DFT results

compound  symmetry  theory  remark  result
L12 AgAu3  Pm-3m  r2SCAN+rVV10  -  particle elongation (Gibbs–Wulff construction) 1; particle flatness (Wulff model) 1; surface area fraction of the dominant form on the equilibrium crystal shape 43 %; weighted surface energy of the Wulff shape 1.314 J/m²; formation energy at a particle size of 5 nm 0.118 eV per atom; equilibrium morphology sphericity 0.96
LaOSr  No. 12  r2SCAN+rVV10  -  particle elongation (Gibbs–Wulff construction) 1.06; particle flatness (Wulff model) 1.35; surface area fraction of the dominant form on the equilibrium crystal shape 23 %; weighted surface energy of the Wulff shape 0.535 J/m²; formation energy at a particle size of 5 nm -1.868 eV per atom; equilibrium morphology sphericity 0.91
InO2Sn  No. 166  r2SCAN+rVV10  with most of the surface rearranged  particle elongation (Gibbs–Wulff construction) 1.03; particle flatness (Wulff model) 1; surface area fraction of the dominant form on the equilibrium crystal shape 66 %; weighted surface energy of the Wulff shape 0.76 J/m²; formation energy at a particle size of 5 nm -1.364 eV per atom; equilibrium morphology sphericity 0.90
TcU2  No. 65  r2SCAN+rVV10  -  particle elongation (Gibbs–Wulff construction) 1.01; particle flatness (Wulff model) 1; weighted surface energy of the Wulff shape 1.929 J/m²; formation energy at a particle size of 5 nm 0.331 eV per atom
rhombohedral AlF3  -  r2SCAN+rVV10  -  particle elongation (Gibbs–Wulff construction) 1.04; particle flatness (Wulff model) 1; surface area fraction of the dominant form on the equilibrium crystal shape 29 %; weighted surface energy of the Wulff shape 1.26 J/m²; formation energy at a particle size of 5 nm -3.805 eV per atom; equilibrium morphology sphericity 0.962
BaO2Pb  No. 15  r2SCAN meta-GGA  -  particle elongation (Gibbs–Wulff construction) 1.31; particle flatness (Wulff model) 1.17; surface area fraction of the dominant form on the equilibrium crystal shape 31 %; weighted surface energy of the Wulff shape 0.32 J/m²; formation energy at a particle size of 5 nm -1.982 eV per atom; equilibrium morphology sphericity 0.872
AlFeGa4  No. 140  r2SCAN meta-GGA  -  particle elongation (Gibbs–Wulff construction) 1.07; particle flatness (Wulff model) 1; surface area fraction of the dominant form on the equilibrium crystal shape 21 %; weighted surface energy of the Wulff shape 1.04 J/m²; formation energy at a particle size of 5 nm 0.079 eV per atom; equilibrium morphology sphericity 0.97
BSc3Sn  No. 221  r2SCAN meta-GGA  -  particle elongation (Gibbs–Wulff construction) 1; particle flatness (Wulff model) 1; surface area fraction of the dominant form on the equilibrium crystal shape 52 %; weighted surface energy of the Wulff shape 1.537 J/m²; formation energy at a particle size of 5 nm -0.438 eV per atom; equilibrium morphology sphericity 0.93
GeSc5Te4  No. 87  r2SCAN+rVV10  -  particle elongation (Gibbs–Wulff construction) 1; particle flatness (Wulff model) 1.03; surface area fraction of the dominant form on the equilibrium crystal shape 44 %; weighted surface energy of the Wulff shape 0.64 J/m²; formation energy at a particle size of 5 nm -1.152 eV per atom; equilibrium morphology sphericity 0.85
orthorhombic Al6Mn  -  r2SCAN meta-GGA  -  particle elongation (Gibbs–Wulff construction) 1.07; particle flatness (Wulff model) 1.01; weighted surface energy of the Wulff shape 1.26 J/m²; formation energy at a particle size of 5 nm 0.032 eV per atom; equilibrium morphology sphericity 0.97
anti-CdI2-type Ti2O  P-3m1  r2SCAN+rVV10  -  particle elongation (Gibbs–Wulff construction) 1; particle flatness (Wulff model) 1.08; weighted surface energy of the Wulff shape 2.20 J/m²; formation energy at a particle size of 5 nm -1.810 eV per atom; equilibrium morphology sphericity 0.91
In2BiSb  I-42d  r2SCAN+rVV10  -  particle elongation (Gibbs–Wulff construction) 1.02; particle flatness (Wulff model) 1; weighted surface energy of the Wulff shape 0.50 J/m²; formation energy at a particle size of 5 nm 0.025 eV per atom; equilibrium morphology sphericity 0.94; A({001})/A_total from the Wulff construction 1.3 %